DFT results

Q: What does ωB97M(2)//ωB97M-V give for the gas-phase reaction BiH2I → BiH + HI (remark: not checked against measurements; the products need a change of spin)?
A: The activation enthalpy at 298 K (one step) is 139.2 kJ/mol.

Task: estimate the r²SCAN-D4//ωB97X-D3(BJ) result for the gas-phase reaction Ru(C2H5)Cp(CO)2 + cyclo[OSiH2OSiH2] → Ru(OSiH2OSiH2CH2CH3)Cp(CO)2 (second reactant: a molecular model of a siloxane ring of two Si; surface modeled: silica) (remark: not checked against measurements; part of the path wasn't followed, so the barrier may be higher).
Answer: activation enthalpy at 298 K (from separated reactants, singlet path) 184.4 kJ/mol

Q: What does r²SCAN-D4//PBE0-D3(BJ) give for the gas-phase reaction SnMe3(nPr) → SnHMe3 + propene (remark: not checked against measurements)?
A: The activation enthalpy at 298 K (one step) is 287.3 kJ/mol.

Task: estimate the ωB97M-V//PBE0-D3(BJ) result for the gas-phase reaction BH3 + H2S → BH2(SH) + H2 (remark: not checked against measurements; the barrier from the reactants' complex may be much higher).
Answer: activation enthalpy at 298 K (one step, from separated reactants) 15.3 kJ/mol, Gibbs energy of activation at 298 K and 1 bar (one step, from separated reactants) 54 kJ/mol, Gibbs energy of activation at 500 K and 1 bar (one step, from separated reactants) 82 kJ/mol and Gibbs energy of activation at 700 K and 1 bar (one step, from separated reactants) 108 kJ/mol

Task: estimate the r²SCAN-D4//PBE0-D3(BJ) result for the gas-phase reaction Ir(thd)(CO)2 + H2 → IrH(CO)2 + Hthd (thd: 2,2,6,6-tetramethyl-3,5-heptanedionato) (remark: not checked against measurements; the saddle lies below the separated products; oxidative addition wasn't searched).
Answer: activation enthalpy at 298 K (one step, from separated reactants) 131.0 kJ/mol

Q: What does ωB97M-V//ωB97X-D3(BJ) give for the gas-phase insertion WH2Cp2 + SiCl2 → WH(SiHCl2)Cp2 (remark: this method missed its lab check on activation energies)?
A: The activation enthalpy at 298 K (from separated reactants, singlet path) is 41.3 kJ/mol.

Q: What does PBE0-D3(BJ)//ωB97X-D3(BJ) give for the formation of Rh(C₂H₅)ClI(PF₃) from RhCl(PF₃) and CH₃CH₂I by gas-phase oxidative addition (remark: the same calculation in ωB97M-V missed its lab check on activation energies; backside and radical paths weren't searched)?
A: The activation enthalpy at 298 K (from separated reactants, triplet path) is 1.3 kJ/mol.

Q: What does rev-vdW-DF2//PBE0-D3(BJ) give for the gas-phase reaction Al(N(CH3)2)2(MeCp) → Al(cyclo[C(CH2)CHCHCHCH])(N(CH3)2) + HN(CH3)2 (remark: the same calculation in ωB97M-V missed its lab check on main-group barriers; the saddle lies below the separated products)?
A: The activation enthalpy at 298 K (one step) is 119.8 kJ/mol.

Q: What does PBE0-D3(BJ)//ωB97X-D3(BJ) give for the gas-phase reaction Al(CH3)3 + cyclo[OSiH2OSiH2OSiH2OSiH2] → Al(OSiH2OSiH2OSiH2OSiH2CH3)(CH3)2 (second reactant: a molecular model of a siloxane ring of four Si; surface modeled: silica) (remark: not checked against measurements)?
A: The activation enthalpy at 298 K (from separated reactants, singlet path) is 12.9 kJ/mol.

Q: What does ωB97M-V//PBE0-D3(BJ) give for the gas-phase reaction W(CH3)6 → W(CH2)(CH3)4 + CH4 (remark: this method missed its lab check on main-group barriers)?
A: The activation enthalpy at 298 K (one step) is 142.5 kJ/mol.

Task: estimate the r²SCAN-D4//ωB97X-D3(BJ) result for the gas-phase reaction Si(CH3)2(N(CH3)2)2 + SiH(NH2)3 → SiH(CH3)2(N(CH3)2) + Si(NH2)3(N(CH3)2) (second reactant: a molecular model of a hydride on nitride; surface modeled: silicon nitride) (remark: not checked against measurements).
Answer: activation enthalpy at 298 K (from separated reactants, singlet path) 85.9 kJ/mol

Q: What does CCSD(T)//ωB97M-V give for the gas-phase reaction RhCl(PF3)2 + H2 → RhH(PF3)2 + HCl (remark: not checked against measurements; the saddle lies below the separated products; oxidative addition wasn't searched)?
A: The activation enthalpy at 298 K (one step, from separated reactants) is 19.2 kJ/mol.

Task: estimate the ωB97M(2)//PBE0-D3(BJ) result for the gas-phase reaction Ta(nBu)Cl4 → TaHCl4 + C4H8 (C4H8: 1-butene) (remark: not checked against measurements; the saddle lies below the separated products).
Answer: activation enthalpy at 298 K (one step) 84.8 kJ/mol

Task: estimate the PBE0-D3(BJ) result for the gas-phase reaction TeHI → Te + HI (remark: not checked against measurements; the products need a change of spin).
Answer: activation enthalpy at 298 K (one step) 160.4 kJ/mol and activation entropy at 298 K and 1 bar (one step) 7 J/(mol K)

Task: estimate the ωB97M-V//PBE0-D3(BJ) result for the gas-phase reaction CH3N(CH3)CH2CHNCH3 → HN(CH3)2 + CH2CHNCH2 (remark: this method missed its lab check on main-group barriers).
Answer: activation enthalpy at 298 K (one step) 311.2 kJ/mol

Task: estimate the PBE0-D3(BJ) result for the gas-phase reaction HfCp(NMe2)3 + HF → HfCpF(NMe2)2 + HNMe2 (remark: not checked against measurements; the reactants first form a complex; the barrier from the reactants' complex may be much higher).
Answer: activation enthalpy at 298 K (one step, from separated reactants) -52.6 kJ/mol and activation entropy at 298 K and 1 bar (one step, from separated reactants) -165 J/(mol K)

Q: What does ωB97M-V//PBE0-D3(BJ) give for the gas-phase reaction Hf(NHMe)4 → HfH(NHMe)3 + HN=CH2 (remark: not checked against measurements; the saddle lies below the separated products)?
A: The activation enthalpy at 298 K (one step) is 167.1 kJ/mol, the Gibbs energy of activation at 298 K and 1 bar (one step) is 175 kJ/mol, the Gibbs energy of activation at 500 K and 1 bar (one step) is 178 kJ/mol and the Gibbs energy of activation at 700 K and 1 bar (one step) is 181 kJ/mol.

Task: estimate the r²SCAN-D4//ωB97X-D3(BJ) result for the gas-phase reaction Al(CH3)3 + Si(OOH)(OSiH3)3 → Al(OOSi(OSiH3)3)(CH3)2 + CH4 (second reactant: a molecular model of a hydroperoxide; surface modeled: silica) (remark: not checked against measurements; another of the model's groups binds in the highest saddle, which may lie too low).
Answer: activation enthalpy at 298 K (from separated reactants, singlet path) -62.8 kJ/mol

Q: What does ωB97M(2)//PBE0-D3(BJ) give for the gas-phase reaction Ru(EtCp)Me(CO)2 + H2 → Ru(EtCp)H(CO)2 + CH4 (remark: not checked against measurements; oxidative addition wasn't searched)?
A: The activation enthalpy at 298 K (one step, from separated reactants) is 213.9 kJ/mol.

Task: estimate the ωB97M(2)//PBE0-D3(BJ) result for the gas-phase reaction AlMe2(NEt2) → AlMe2(NHEt) + C2H4 (remark: not checked against measurements).
Answer: activation enthalpy at 298 K (one step) 293.2 kJ/mol

Task: estimate the ωB97M-V//PBE0-D3(BJ) result for the gas-phase reaction GeMe4 + HF → GeMe3F + CH4 (remark: not checked against measurements; the barrier from the reactants' complex may be much higher).
Answer: activation enthalpy at 298 K (one step, from separated reactants) 140.8 kJ/mol, Gibbs energy of activation at 298 K and 1 bar (one step, from separated reactants) 180 kJ/mol, Gibbs energy of activation at 500 K and 1 bar (one step, from separated reactants) 207 kJ/mol and Gibbs energy of activation at 700 K and 1 bar (one step, from separated reactants) 234 kJ/mol

Q: What does ωB97M-V//PBE0-D3(BJ) give for the gas-phase reaction Ga(NEtMe)3 → GaH(NEtMe)2 + MeN=CHMe (remark: not checked against measurements)?
A: The activation enthalpy at 298 K (one step) is 159.1 kJ/mol, the Gibbs energy of activation at 298 K and 1 bar (one step) is 164 kJ/mol, the Gibbs energy of activation at 500 K and 1 bar (one step) is 166 kJ/mol and the Gibbs energy of activation at 700 K and 1 bar (one step) is 168 kJ/mol.

Task: estimate the CCSD(T)//ωB97X-D3(BJ) result for SiHCl₃ + Al(CH₃)₃ → SiHCl₂CH₃ + Al(CH₃)₂Cl (gas-phase ligand exchange) (remark: not checked against measurements).
Answer: activation enthalpy at 298 K (from separated reactants, singlet path) 67.5 kJ/mol

Task: estimate the r²SCAN-D4//PBE0-D3(BJ) result for the gas-phase reaction CH3C(CH3)C(CH3)CH3 → dmbd + H2 (dmbd: 2,3-dimethylbutadiene) (remark: the same calculation in ωB97M-V missed its lab check on main-group barriers).
Answer: activation enthalpy at 298 K (one step) 231.7 kJ/mol